{"formula": "Y2PtSe", "sg": "Cmcm", "case": "(010) surface", "xc": "r2SCAN+rVV10", "work function [eV]": 3.1}
{"formula": "barium strontium gold germanide BaSrAuGe3", "sg": "Fmmm", "case": "(011)-oriented surface", "xc": "r2SCAN", "work function [eV]": 2.5}
{"formula": "Mg7Tl5 intermetallic", "sg": "Cmmm", "case": "(312)-oriented surface", "xc": "r2SCAN", "work function [eV]": 3.8}
{"formula": "TiTa2C3", "sg": "Immm", "case": "(105) surface", "xc": "PBEsol", "work function [eV]": 3.8}
{"formula": "thorium boride ThB12", "sg": "Fm-3m", "case": "(331)-oriented surface", "xc": "r2SCAN+rVV10", "work function [eV]": 3.7}
{"formula": "manganese iron germanide Mn2FeGe3", "sg": "Cmmm", "case": "(221)-oriented surface", "xc": "r2SCAN", "work function [eV]": 4.5}
{"formula": "potassium copper silicide KCu9Si4", "sg": "I4/mcm", "case": "(110)-oriented surface", "xc": "r2SCAN", "work function [eV]": 3.3}
{"formula": "Co5Ir4 intermetallic", "sg": "I4/mmm", "case": "(301)-oriented surface", "xc": "r2SCAN", "work function [eV]": 5.2}